{"compound": "BeAg2SnSe4 (100) surface", "space_group": "I-4, tetragonal", "system": "film 5.9 angstroms in thickness", "method": "r²SCAN+rVV10", "calculated smallest direct gap [eV]": 0.523}
{"compound": "SrIn2I4 (001) surface", "space_group": "C2/m, monoclinic", "system": "film 16.4 angstroms in thickness", "method": "DFT (PBEsol)", "calculated smallest direct gap [eV]": 2.474}
{"compound": "Li4UO5", "space_group": "I4/m", "system": "(110) surface, 9.5 Å film", "method": "sX-LDA", "calculated smallest direct gap [eV]": 3.833}
{"compound": "YHSe2", "space_group": "P21/m, monoclinic", "method": "DFT-LDA", "calculated smallest direct gap [eV]": 1.829}
{"compound": "Cu2HfS3 (110) surface", "space_group": "C2/m, monoclinic", "system": "film 7.2 angstroms in thickness", "method": "r2SCAN meta-GGA", "calculated smallest direct gap [eV]": 1.309}
{"compound": "K2BC3N3 (010) surface", "space_group": "Fdd2, orthorhombic", "system": "film 13.3 angstroms in thickness", "method": "DFT (PBEsol)", "calculated smallest direct gap [eV]": 2.314}
{"compound": "rubidium bisulfide (010) surface", "space_group": "P21/m, monoclinic", "system": "film 5.0 angstroms in thickness", "method": "HSE06 hybrid DFT", "calculated smallest direct gap [eV]": 4.001}
{"compound": "YAgS2", "space_group": "C2, monoclinic", "method": "DFT-LDA", "calculated smallest direct gap [eV]": 2.142}